Calculated properties

amorphous oxide of In and Ga in the atomic ratio 1:5, In atom (bonded to 5 O at 2.01 to 2.23 Å), no defects, quench #5 by DFT-r2SCAN (remark: such values missed their lab check, which had only other elements; a learned potential made the glass) -> ¹¹⁵In quadrupole coupling C_Q (eQV_zz/h) -271 MHz, electric field gradient asymmetry parameter 0.69
reaction WO2Cl2(g) + 8/3 BH3(g) → W(s) + 2/3 BCl3(g) + 2 BH2OH(g) + H2(g) by rev-vdW-DF2 (remark: this method missed its lab check, putting depositions too far uphill) -> ΔEel for the reaction -3.70 eV, ΔrG at 200 °C, pi = 1 bar for every gas -3.36 eV, ΔrG at 300 °C, pi = 1 bar for every gas -3.33 eV, ΔrG at 400 °C, pi = 1 bar for every gas -3.30 eV
diffusion of the interstitial F in bulk fluorite NiSi2 by RPBE (remark: not checked against measurements) -> barrier to migration 0.91 eV
amorphous oxide of In and Ga in the atomic ratio 2:1, O atom (bonded to 4 In and 1 Ga at 1.95 to 2.56 Å), no defects, quench #8 by HSE06 on r²SCAN geometries (remark: such values missed their lab check; a learned potential made the glass) -> C_Q (e²qQ/h) of ¹⁷O 1.78 MHz
amorphous oxide of Ga and Zn in the atomic ratio 2:1, Zn atom (bonded to 4 O; 3.82 Å from the defect) at an O vacancy (charge 0; the missing O was bonded to 3 Ga; nearest metals Ga at 1.4 Å, Ga at 1.6 Å, Ga at 2.0 Å, Zn at 3.4 Å and Ga at 3.5 Å) by LAK on r²SCAN geometries (remark: such values missed their lab check; a learned potential made the glass) -> ⁶⁷Zn NMR quadrupolar coupling parameter C_Q -32.3 MHz
Si0.5Ge0.5(100) with Si–OH and Ge–H on every dimer, alternating between the two sides of the row, etch step (*Ge)2(*GeH)Si(OH) + H2O(g) + H2O(g) → (*Ge)2Si(OH)2 + *GeH2 + H2O(g) (H2O breaking the Si-Ge dimer bond, with a second H2O as the proton's relay), Si center, neighbors before reaction O (1.66 Å), Ge (2.39 Å), Ge (2.39 Å) and Ge (2.46 Å), scission of the 2.46 Å bond, 1.22 nm² cell by rev-vdW-DF2//r²SCAN+rVV10 (remark: not checked against measurements; one random arrangement of the alloy) -> combined adsorption energy E_ads of both molecules in the pre-reaction complex (negative if favourable) -1.28 eV, reaction energy from separated reactants to separated products -0.85 eV, E(separated products) − E(separated reactants) at the best site found -0.91 eV, ΔE_rxn from isolated reactants to adsorbed products (before desorption) -1.13 eV, energy required to desorb the volatile reaction product 0.28 eV
layered hexagonal (held flat) GaN with Ca on 16.7% of the cation sites and Hf on 16.7% of the cation sites, clamped to the wurtzite phase's (0001) plane at 0% biaxial strain, one quasi-random Ga32Ca8Hf8N48 cell by HSE06 on r²SCAN+rVV10 geometries (remark: this method missed its lab check) -> calculated Eg (counting any defect levels) 2.71 eV
low-cristobalite SiO2(101) (single-silanol coverage: 4.9 nm⁻²), band of the O-H stretch of weakly hydrogen-bonded OH bonded to Hf and Si (one mode per cell) at the reacting site after the step O-HfI3* + NH3 → O-HfI2(NH2)* + HI (earlier: HfI4 binds at O-H and loses I as HI), 1.6 nm² supercell by DFT-PBEsol (remark: not checked against measurements; another conformer than in r2SCAN+rVV10; the product may have lower forms) -> per-cell infrared absorption intensity for light polarized normal to the surface 39 km/mol